Calculated properties

| Compound | Space group | Case | Functional | Remark | Result |
|---|---|---|---|---|---|
| tetragonal iron(II) selenide (FeSe) | P4/nmm | - | DFT (LDA) | doubtful | average DOS within approximately ±0.2 eV of the Fermi level 0.744 states/eV per atom; Fermi velocity averaged over the Fermi surface 2.513 10⁵ m/s |
| cubic zirconium nitride(001) surface | - | thickness t = 15.9 Å | DFT-r2SCAN | - | average DOS within approximately ±0.2 eV of the Fermi level 0.316 states/eV per atom |